crystal & system & method & remark & result \\
\hline
β-Si3N4(0001) with NH2 and NH coverages of 6.0 and 6.0 nm⁻² & band of the antisymmetric C-H stretch of CH3 bonded to N (the higher in wavenumber of 2 such; one mode per cell) at the reacting site before the step N-Hf(NH2)(NEtMe)2* + NH3 → N-Hf(NH2)2(NEtMe)* + HNEtMe (earlier: Hf(NEtMe)4 binds at N-H and loses NEtMe as HNEtMe, then NH3 replaces the grafted group's NEtMe with NH2, releasing HNEtMe), cell area 1.5 nm² & rev-vdW-DF2 & - & average interatomic distance in the bonds that stretch 1.103 Å \\
W substituted at the Ru position in non-crystalline Ru50Ti50 & site-averaged & r²SCAN & a learned potential made the glass & Q_B(W) -0.53 e; Bader volume of W 19.8 Å³; magnetic moment on W 0 μB; shortest interatomic distance from W 2.52 Å \\
α-cristobalite SiO2(101) with 4.9 single silanols per nm² & band of the O-H stretch of OH bonded to Hf and Si (one mode per cell) at the reacting site before the step O-HfCl(OH)2* + H2O → O-Hf(OH)3* + HCl (earlier: HfCl4 binds at O-H and loses Cl as HCl, then H2O replaces the grafted group's Cl with OH, releasing HCl (twice)), 1.6 nm² cell & rev-vdW-DF2 & such values missed their lab check in r2SCAN+rVV10 & harmonic frequency 3564 cm⁻¹ \\
MgO & Pt(Mg), charge -1, spin 1/2, about D4h symmetry, nucleus: Pt with 6 O at 2.24 to 2.45 Å, part of the defect and with the most spin & HSE & transition-metal guests' couplings missed their lab check; the orbital term is left out, and may be large & axial hyperfine parameter b for platinum-195 (defined by A∥ = a + 2b) -293 MHz \\